Calculated properties

Compound & Symmetry & Theory & Result \\
\hline
AlInAg$_2$La$_4$ & R$\bar{3}$m & r2SCAN meta-GGA & compression modulus 50 GPa \\
Ga$_3$AgPt$_4$Y$_2$ & P$\bar{4}$m2 & r2SCAN meta-GGA & L* 77; CIELAB a* 3; CIE 1976 b* coordinate 13; C*$_{ab}$ 13 \\
CrTlRb$_2$Br$_6$ & P2$_1$/c & r2SCAN+U+rVV10 & electron band mass 11.00 m0 \\
Ca3Mg2Cu2As4 & P-3m1 & r2SCAN meta-GGA & Pugh ratio (K/G) 1.40; longitudinal elastic wave velocity (v$_l$) 5.39 km/s; transverse speed of sound 3.26 km/s; average acoustic velocity 3.60 km/s; Θ$_D$ 387 K; theoretical minimum κ$_L$ 0.86 W/(m K) \\